Computed values

orthorhombic Al6Rh3W2Nb in No. 65 was studied in HSE06 hybrid DFT, where its density of states within about 0.4 eV of the Fermi level equals 0.364 states/eV per atom, its shear modulus (Hill average) equals 74.84 GPa, its Young's modulus (Hill average) equals 198.4 GPa, its highest zone-centre vibration of the computed cell equals 388.7 cm⁻¹, its energy of mixing from NbRhAl2 and WRhAl2 in the P4/mmm structure equals -6.998 meV/atom and its Poisson's ratio (Hill average) equals 0.325.
Within HSE06 hybrid DFT, a neutral bismuth-site vacancy (site 2 of 2) in orthorhombic Sc5SbBi4 in No. 71 (cell size N_atoms = 30) is found to have a density of states within about 0.4 eV of the Fermi level of 0.211 states/eV per atom.
Within HSE06 hybrid DFT, Mo substituting for Nb in NbCu2 in P6/mmm (1 in 12) is found to have a density of states within about 0.4 eV of the Fermi level of 0.311 states/eV per atom.
Neutral antisite cobalt on the copper sublattice in monoclinic CuAgCo2 in No. 8 (cell size N_atoms = 36) was studied in r2SCAN meta-GGA, where its density of states within about 0.4 eV of the Fermi level equals 0.604 states/eV per atom, its spin polarisation near the Fermi level equals -57.76 %, its net spin moment of the cell equals 35.04 μB and its largest spin moment on one atom equals 1.995 μB.
Within r2SCAN meta-GGA, Hf6TiN7 in R-3m is found to have a density of states within about 0.4 eV of the Fermi level of 0.314 states/eV per atom.
Gold-site nickel in monoclinic Au2Mg2Ca in No. 10 (1-in-12 replacement) was studied in r2SCAN+rVV10, where its density of states within about 0.4 eV of the Fermi level equals 0.438 states/eV per atom.
Within r2SCAN+SOC, VRh6Al in P4/mmm is found to have a density of states within about 0.4 eV of the Fermi level of 0.780 states/eV per atom.
Within HSE06 hybrid DFT, neutral antisite hafnium on the tellurium sublattice in a sheet of Hf2SiAsTe2 (cell size N_atoms = 54) is found to have a density of states within about 0.4 eV of the Fermi level of 0.224 states/eV per atom.
Within HSE06 hybrid DFT, manganese-site cobalt in CrB-type MnB (1-in-12 replacement) is found to have a density of states within about 0.4 eV of the Fermi level of 0.256 states/eV per atom, a spin polarisation near the Fermi level of -23.78 %, a net spin moment of the cell of 33.16 μB and a largest spin moment on one atom of 3.231 μB.
Iridium-site hafnium in A15 IrMo3 (1-in-8 replacement) was studied in DFT (PBEsol), where its density of states within about 0.4 eV of the Fermi level equals 1.004 states/eV per atom.
A neutral niobium-site vacancy (next to 3 S and 3 Se) in trigonal ordered NbSnS3.5Se0.5 in No. 156 (cell size N_atoms = 36) was studied in r2SCAN meta-GGA, where its density of states within about 0.4 eV of the Fermi level equals 0.257 states/eV per atom.
Rh2AgSn4 in R-3m was studied in DFT (PBEsol), where its density of states within about 0.4 eV of the Fermi level equals 0.413 states/eV per atom.